Simulation summary

- tetragonal CaNiGe [P4/nmm]: DFT-r2SCAN E_f -0.56 eV/atom
- rhombohedral Rb2Y3BO4N2 [R-3m]: DFT-r2SCAN E_f -2.49 eV/atom
- cubic ScWC2 [Fd-3m]: DFT-r2SCAN E_f -0.48 eV/atom
- Ni3Ge2Si [P21/c]: DFT-PBEsol E_f -0.43 eV/atom